{"formula": "orthorhombic Cu2HgSiO4", "sg": "#31", "case": "uniaxial strain ε = -0.75% along [010]", "xc": "optB88-vdW", "strain energy Es [meV per atom]": 0.124, "uniaxial tensile stress (negative in compression) [GPa]": -0.449}
{"formula": "CaBiSe2Br", "sg": "C2/m", "xc": "PBEsol", "enthalpy of formation [eV atom⁻¹]": -1.2}
{"formula": "monoclinic Mn4As3", "sg": "#12", "xc": "PBEsol", "remark": "not the ground state", "total magnetic moment per atom [μ_B/atom]": 1.2}
{"formula": "monoclinic Zr2TiWN4", "sg": "#12", "case": "-1% biaxial strain parallel to (100)", "xc": "PET-OMat-S (machine-learned potential)", "volume [Å3/atom]": 11}
{"formula": "trigonal ordered SnPbS0.5Se1.5", "sg": "#156", "xc": "HSE06", "volume [Å3/atom]": 34}
{"formula": "MnCo2InN", "sg": "P4/mmm", "case": "+1.6% uniaxial strain along [001]", "xc": "mBEEF", "total magnetic moment per atom [μ_B/atom]": 1.0}
{"formula": "tetragonal TiRu8", "sg": "#139", "xc": "PET-MAD-S 1.6 (machine-learned potential)", "remark": "without LO-TO splitting", "highest optical phonon frequency at Γ [cm-1]": 246}
{"formula": "monoclinic C6H2Cl2O4", "sg": "#14", "case": "-1% biaxial strain parallel to (001)", "xc": "HSE06+D3", "longest C bond length in the first coordination shell [angstrom]": 1.503, "strain component in the direction normal to (001) [%]": 1.356}